Simulation summary

formula & symmetry & system & measured & method & result \\
\hline
Ti$_{3}$V & Pmmn, no. 59 & non-spin-polarized & - & r2SCAN meta-GGA & formation energy from the elements 0.1 eV per atom \\
CaNaP & F-43m, no. 216 & - & - & r2SCAN meta-GGA & total magnetic moment per atom 0.0 μB/atom \\
AgBSe$_{2}$ & I-42d, no. 122 & - & - & DD-RSH-CAM with spin-orbit coupling & calculated band gap 2.6 eV \\
AsBeLi & P4/nmm, no. 129 & - & - & the RPA on a second structure type (on r2SCAN's orbitals) & relative energy ΔE of the half-Heusler structure (RPA) 61 meV atom⁻¹ \\
In$_{7}$Sr$_{2}$ & P-3m1, no. 164 & (10-10) surface plane & - & r2SCAN meta-GGA & surface energy per unit area 0.5 J m-2 \\
AsLiO$_{4}$Sr & P6$_{1}$, no. 169 & - & - & r2SCAN meta-GGA & formation energy from the elements -2.3 eV per atom \\
NaRbS & P4/nmm, no. 129 & - & - & r2SCAN+rVV10 & crystal density 2.86 g/cm³; energy above the lowest-energy combination of other phases -48 meV atom⁻¹; cohesive energy 2.98 eV per atom \\
Mg2Si & Fm-3m & - & bulk modulus 55 GPa (Voigt average from measured stiffnesses) & the RPA on the bulk modulus (on r2SCAN's orbitals) & bulk modulus in the random-phase approximation 56.8 GPa \\